GeSb3Se6 (space group R3); r²SCAN+rVV10; enthalpy of formation -0.17 eV/atom
MnNi9Ga2 intermetallic (space group P4/mmm); r²SCAN; enthalpy of formation -0.25 eV/atom
YMg5 intermetallic (space group P-62m); r²SCAN; enthalpy of formation -0.02 eV/atom
Sc4V2Ge3C3 (space group C2/c); r²SCAN; enthalpy of formation -0.74 eV/atom
FrCuCrTe3 (francium copper chromium telluride) (space group P21/m); r²SCAN+rVV10; enthalpy of formation -0.58 eV/atom
Y4MgCr3O12 (yttrium magnesium chromium oxide) (space group P-1); r²SCAN+U; enthalpy of formation -3.23 eV/atom
K3TaS4 (potassium tantalum sulfide) (space group Pnma); r²SCAN+rVV10; enthalpy of formation -1.48 eV/atom
Zr3Ru3Ge2B (space group P-62m); r²SCAN; enthalpy of formation -0.83 eV/atom
BaCa2PdO5 (space group Immm); r²SCAN; enthalpy of formation -2.32 eV/atom
ScCoPdSn (space group F-43m); r²SCAN; enthalpy of formation -0.61 eV/atom
Y3Cu2In intermetallic (space group P4/mmm); r²SCAN; enthalpy of formation -0.35 eV/atom
PbFCl-type CeOBr; r²SCAN+rVV10; enthalpy of formation -3.22 eV/atom
Ti4CoGa (space group P4/mcc); r²SCAN; enthalpy of formation -0.26 eV/atom
NaMg4Os2H13 (sodium magnesium osmium hydride) (space group P63/mmc); r²SCAN; enthalpy of formation -0.40 eV/atom
Be3(AsO4)2 (space group C2/c); r²SCAN; enthalpy of formation -2.09 eV/atom [expt.: Be3(AsO4)2 (phase not stated): formation enthalpy = -2738.1 kJ/mol (298.15 K)]
C21H12ClN3O (space group P-1); r²SCAN+rVV10; enthalpy of formation 0.05 eV/atom